Simulation summary

crystal	symmetry	functional	result
La3MnS6	Cmc21	HSE06	ion-clamped dielectric constant 6.86; RI 2.62; birefringence 0.396; normal-incidence reflectivity from ε_∞ 0.200; optical polarizability 40.9 Å³ per formula unit
Cs3In2Br9	P63/mmc	HSE06	ion-clamped dielectric constant 3.24; RI 1.80; birefringence 0.018; normal-incidence reflectivity from ε_∞ 0.082; optical polarizability 49.6 Å³ per formula unit
CaHf2TeO8	Cmmm	r2SCAN	ion-clamped dielectric constant 3.96; vibrational part of the static dielectric constant 11.6; RI 1.99; birefringence 0.121; normal-incidence reflectivity from ε_∞ 0.110; optical polarizability 18.0 Å³ per formula unit
MnB2O4	C2/c	r2SCAN+U and HSE06	ion-clamped dielectric constant 3.19; vibrational part of the static dielectric constant 7.24; RI 1.79; birefringence 0.027; normal-incidence reflectivity from ε_∞ 0.080; optical polarizability 5.95 Å³ per formula unit
Cu2SiS3	Imm2	HSE06	ion-clamped dielectric constant 6.77; RI 2.60; birefringence 0.046; normal-incidence reflectivity from ε_∞ 0.198; optical polarizability 16.4 Å³ per formula unit
BiFeF6	R-3	r2SCAN+U and HSE06	ion-clamped dielectric constant 2.69; vibrational part of the static dielectric constant 9.18; RI 1.64; birefringence 0.038; normal-incidence reflectivity from ε_∞ 0.059; optical polarizability 10.5 Å³ per formula unit
Mg2ZnS3	Cc	HSE06	ion-clamped dielectric constant 4.14; RI 2.03; birefringence 0.011; normal-incidence reflectivity from ε_∞ 0.116; optical polarizability 15.8 Å³ per formula unit
BaLaAgTe3	Cmcm	r2SCAN and r2SCAN+rVV10	ion-clamped dielectric constant 7.56; vibrational part of the static dielectric constant 7.32; RI 2.75; birefringence 0.131; normal-incidence reflectivity from ε_∞ 0.218; optical polarizability 33.6 Å³ per formula unit
BeSeO3·H2O	P212121	HSE06	ion-clamped dielectric constant 2.71; RI 1.65; birefringence 0.092; normal-incidence reflectivity from ε_∞ 0.060; optical polarizability 7.14 Å³ per formula unit
BaMgSiO4	P63	r2SCAN	ion-clamped dielectric constant 2.80; RI 1.67; birefringence 0.001; normal-incidence reflectivity from ε_∞ 0.063; optical polarizability 9.42 Å³ per formula unit; wavenumber of the highest-lying longitudinal polar phonon 997 cm^-1
GeV3O9	Cc	r2SCAN+U and HSE06	ion-clamped dielectric constant 4.14; vibrational part of the static dielectric constant 6.59; RI 2.04; birefringence 0.073; normal-incidence reflectivity from ε_∞ 0.116; optical polarizability 23.1 Å³ per formula unit
GaMoO3	C2/c	HSE06	ion-clamped dielectric constant 4.12; RI 2.03; birefringence 0.120; normal-incidence reflectivity from ε_∞ 0.116; optical polarizability 7.91 Å³ per formula unit
Ag2AsPS4	P1	r2SCAN and r2SCAN+rVV10	ion-clamped dielectric constant 6.85; vibrational part of the static dielectric constant 2.00; RI 2.62; birefringence 0.370; normal-incidence reflectivity from ε_∞ 0.200; optical polarizability 28.8 Å³ per formula unit
Cd2TeS	P-4m2	r2SCAN and r2SCAN+rVV10	ion-clamped dielectric constant 6.67; vibrational part of the static dielectric constant 3.49; RI 2.58; birefringence 0.014; normal-incidence reflectivity from ε_∞ 0.195; optical polarizability 18.4 Å³ per formula unit
BaSrZn2O2Se2	P3m1	r2SCAN	ion-clamped dielectric constant 4.88; vibrational part of the static dielectric constant 6.06; RI 2.21; birefringence 0.242; normal-incidence reflectivity from ε_∞ 0.142; optical polarizability 23.5 Å³ per formula unit
Sr2CaAlO4F	Fmmm	r2SCAN	ion-clamped dielectric constant 3.21; vibrational part of the static dielectric constant 12.6; RI 1.79; birefringence 0.008; normal-incidence reflectivity from ε_∞ 0.080; optical polarizability 12.2 Å³ per formula unit